Simulation summary

- I4/mcm Ba3SiO5(110)/P63mc ZnO(11-20) heterojunction: r2SCAN+rVV10 with HSE06 band edges valence band offset (film relative to the substrate) 0.41 eV, conduction band offset (film relative to the substrate) 2.83 eV
- Fm-3m Ir(100) on Fm-3m CrN(100): r2SCAN+rVV10 with HSE06 band edges (remark: this method failed a lab check: a barrier's change between two metals on one substrate) barrier height Φ_Bn 0.25 eV, barrier height Φ_Bp 1.37 eV
- bilayer with InSe on top of PtSSe: r2SCAN+rVV10 with HSE06 band edges conduction band offset (top layer relative to the bottom layer) -0.169 eV
- KTaO3/KTa0.75Sb0.25O3 on KTaO3(001): a dielectric-dependent hybrid+SOC valence band offset (first layer relative to the second layer) 0.129 eV, calculated band gap E_g of the first layer 3.775 eV, calculated band gap E_g of the second layer 4.103 eV
- AlSb(001) with a Ho overlayer: r2SCAN with HSE06 band edges (remark: this method failed a lab check: a barrier's change between two contacts on one III–V crystal; this method failed a lab check: a barrier's change between two nitrides or other such compounds on Si or Ge; 4f levels left out) barrier height Φ_Bn 0.60 eV, barrier height Φ_Bp 0.97 eV
- Ta3Cu on amorphous HfSiO4: r2SCAN with HSE06 band edges (remark: a learned potential made the glass; doubtful) barrier height Φ_Bp 4.72 eV
- Si(111) with an IrO2 overlayer: r2SCAN interfacial energy -5.72 J/m^2
- P63/mmc WS2(0001) on Cmc21 SrBi2Ta2O9(110): r2SCAN+rVV10 with HSE06 band edges valence band offset (film relative to the substrate) 1.55 eV, conduction band offset (film relative to the substrate) -0.68 eV
- GaSb(001) with an ErPt3 overlayer: r2SCAN with HSE06 band edges (remark: this method failed its lab check; 4f levels left out) barrier height Φ_Bn 0.46 eV, barrier height Φ_Bp 0.08 eV
- film of Pm-3m ZrRh3(110) on I4/mmm Pt2Si(112): r2SCAN+rVV10 ideal work of separation 4.45 J/m^2, shortest distance across the interface 2.33 Å, work function of the film minus that of the substrate -0.78 eV
- bilayer with SnS2 on top of MoO3: r2SCAN+rVV10 with HSE06 band edges (remark: this method failed a lab check: barrier for holes) valence band offset (bottom layer relative to the top layer) -2.053 eV
- Mo(110) on ZrSiO4(100) (zircon structure): r2SCAN+rVV10 with HSE06 band edges barrier height Φ_Bn 1.91 eV